When Ti substituting for Ni at the Σ5 (310)[001] symmetric tilt grain boundary in CsCl-type NiAl (3.86 solute atoms per nm²) is calculated with DFT (r2SCAN), the nearest-neighbor Ti-Ni distance (shortest) is 2.65 angstrom, the nearest-neighbor Ti-Al distance (shortest) is 2.74 angstrom, the d_min(Ti-Ti) is 2.86 angstrom and the solute-induced expansion normal to the boundary (relative to the clean boundary) is 0.28 angstrom.